DFT results

## SmBiO2Br2 [P4mm]
r2SCAN results
magnetic moment: 0.8 μB/atom

## MgZnIn4Si2N8 [Amm2]
vdW-DF3-opt2 results
remark: doubtful: it includes the strain energy of another functional's geometry
formation energy: -0.5 eV atom⁻¹

## Mg2GeO4 [Fd-3m], Cu substituting for Ge, 25% Cu
HSE06 results
length of lattice vector a: 8.267 Å
mean distance between the dopant and its 4 nearest neighbours: 1.835 Å
ΔV_atom/V_atom: 0.724 %

## FePt2Ni6 [C2/m]
EAM (force field) results
lowest q = 0 optical phonon frequency ν_opt (minus sign if imaginary): 80.86 cm⁻¹

## Hg4Sn2SiGeAs8 [Amm2]
PBEsol results
DOS within ~0.4 eV of E_F: 0.202 states/eV per atom
ΔH_mix relative to Hg2SnSiAs4 (I-42m) and Hg2SnGeAs4 (I-42m): 0.876 meV atom⁻¹

## α-CuI2O6, N_O (site 3 of 6), substituted fraction x = 1/24
r2SCAN results
total magnetic moment per cell: 5 μB
maximum atom-resolved spin moment: 0.795 μB

## silver aluminum sulfide AgAlS2 [Pna21], (100) facet, slab thickness = 9.9 Å
LDA results
remark: doubtful: it includes the strain energy of another functional's geometry
specific surface energy: 0.6 J/m²

## Zn8STe7 [R3m], V_Te^{0} (site 5 of 7), 48-atom cell, chemical potentials of the pure elements
HSE06 results
remark: doubtful: the cells may differ in a second way, such as a distortion that only some of them made, so their differences needn't come from the stated change
formation enthalpy: 3.5 eV

## B2 MoW [Pm-3m], Pb substituting for Mo, 25% Pb
r2SCAN results
length of lattice vector a: 3.211 Å
mean distance between the dopant and its 8 nearest neighbours: 2.781 Å
ΔV_atom/V_atom: 5.061 %

## intermetallic LaRhNiGa2(100) [P4/nmm], slab thickness = 6.4 Å
PBEsol+DMFT results
maximum dynamically screened moment of a d shell in the paramagnetic state: 0.060 μB
instantaneous d-shell moment (maximum over sites): 1.185 μB
quasiparticle mass renormalization: 1.109

## Cs4TeHI(100) [I4mm], slab thickness = 11.3 Å
WC results
ionisation energy: 2.2 eV

## hafnium niobium nitride HfNbN2 [Pbcm], V_N^{0} (next to 4 Hf and 2 Nb), 32-site supercell
PBEsol results
DOS within ~0.4 eV of E_F: 0.328 states/eV per atom

## Ti6CO2 [P-31m], C_i^{0}, 27-site supercell
PBEsol results
DOS within ~0.4 eV of E_F: 0.734 states/eV per atom

## intermetallic SrAg9Zn3 [C2/m]
r2SCAN results
DOS within ~0.4 eV of E_F: 0.321 states/eV per atom

## yttrium niobium vanadium selenide Y2NbVSe8 [I-4]
LDA results
remark: doubtful: the cell and its end members may not have kept one structure
ΔH_mix relative to YVSe4 (I41/a) and YNbSe4 (I41/a): 3.930 meV atom⁻¹

## francium potassium nickel fluoride Fr2KNiF6 [I4/mmm], H_i^{0}, 30-site supercell
HSE06 results
remark: doubtful
theoretical largest eigenvalue gap in the neighborhood of the Fermi level: 1.980 eV